First-principles data

Within r2SCAN+rVV10, P4/nmm WO3(001) on P42/mbc SeO2(100) is found to have a work of separation of 0.389 J/m², a shortest distance across of 2.22 Å and an interface dipole of -0.233 eV.
a fcc Ag(100)/orthorhombic CrB(010) stack was studied in r2SCAN+rVV10, where its work of separation equals 3.41 J/m², its shortest distance across equals 2.50 Å and its contact potential equals 0.0399 eV.
Within r2SCAN+rVV10, a cubic NaCl(100)/monoclinic Cu2SiSe3(010) stack, lattice match 2 is found to have a work of separation of 0.264 J/m², a shortest distance across of 2.20 Å and an interface dipole of -0.853 eV.
Within r2SCAN+rVV10, a monoclinic Ni3Sn4(001)/β-FeSi2(110) stack (remark: this method failed a lab check: work of separation) is found to have a work of separation of 2.21 J/m².
Within r2SCAN+rVV10, a tetragonal MgF2(101)/rosiaite-type PbSb2O6(10-11) stack, lattice match 2 is found to have a work of separation of 0.838 J/m², a shortest distance across of 1.99 Å and an interface dipole of 0.116 eV.
Within r2SCAN+rVV10, a fcc Rh(100)/cubic VN(100) stack is found to have a work of separation of 2.86 J/m², a shortest distance across of 2.07 Å and a contact potential of 1.47 eV.
Within r2SCAN+rVV10, Fm-3m HfC(100) on P63/mmc Cd(10-10), fit 4 is found to have a work of separation of 1.44 J/m², a shortest distance across of 2.29 Å and a contact potential of 0.107 eV.
a cubic RbF(100)/rock-salt MgO(100) stack was studied in r2SCAN+rVV10, where its work of separation equals 0.314 J/m², its shortest distance across equals 2.03 Å and its interface dipole equals -0.995 eV.
Within r2SCAN+rVV10, a bcc Mo(110)/fluorite CaF2(110) stack, lattice match 2 (remark: this method failed a lab check: work of separation) is found to have a work of separation of 0.678 J/m².
Pnnm Pd2B(101) on P63mc AlN(11-20) was studied in r2SCAN+rVV10 (remark: this method failed a lab check: work of separation), where its work of separation equals 1.87 J/m².
Within r2SCAN+rVV10, an orthorhombic SrHfO3(010)/orthorhombic FeP2(101) stack is found to have a work of separation of 1.65 J/m², a shortest distance across of 1.72 Å and an interface dipole of -1.35 eV.
a cubic SrS(100)/orthorhombic SiSe2(010) stack was studied in r2SCAN+rVV10, where its work of separation equals 0.295 J/m², its shortest distance across equals 3.32 Å and its interface dipole equals 0.127 eV.
a cubic BaNbO3(100)/β-Mo2N(100) stack, lattice match 2 was studied in r2SCAN+rVV10, where its work of separation equals 3.40 J/m², its shortest distance across equals 2.10 Å and its contact potential equals -1.54 eV.
Within r2SCAN+rVV10, Fm-3m CaF2(111) on Fm-3m NaCl(100) is found to have a work of separation of 0.247 J/m², a shortest distance across of 2.46 Å and an interface dipole of -0.316 eV.
Within r2SCAN+rVV10, a tetragonal YPO4(100)/orthorhombic SrGd2O4(100) stack is found to have a work of separation of 0.970 J/m², a shortest distance across of 2.25 Å and an interface dipole of 2.22 eV.
a fcc Ni(110)/hexagonal MoTe2(0001) stack was studied in r2SCAN+rVV10 (remark: this method failed a lab check: work of separation), where its work of separation equals 1.39 J/m².